First-principles data

TaIrCu2Ni2 in Imm2; DFT-LDA (remark: doubtful: it includes the strain energy of another functional's geometry); energy of mixing from TaIrCu4 and TaIrNi4 in the F-43m structure: 16.96 meV/atom